Calculated properties

Measurements on unstrained BeTe (F-43m) find a smallest direct gap of 4.1 eV (298 K). With HSE, we obtain for BeTe [F-43m] (+0.5% biaxial strain in the (111) plane) a calculated smallest direct gap of 4.447 eV.